Computed values

the reaction Ti(CH3CH(CH3)O)3(NH3)* → Ti(CH3CH(CH3)O)3* + NH3* on N/Ti-terminated TiN(100) was studied in rev-vdW-DF2 (remark: the saddle is mainly another motion than the bond's breaking), where its stretched Ti-N bond length in the TS geometry (bond breaking) equals 2.99 Å, its absolute value of the transition-state imaginary frequency, frozen slab equals 108 cm⁻¹, its q_ads(TS), net Bader charge equals -0.36 e and its zero-point vibrational energy correction to the forward reaction barrier equals -0.01 eV.